Rb₂TlNpBr₆ (P2₁/c)
functional: r²SCAN+rVV10 shifted to the HSE06 gap
n (λ = 589 nm, E at 28° to a): 1.78
589 nm refractive index for polarization 59° off the c-axis: 1.80
refractive index along the b axis at 589 nm: 1.82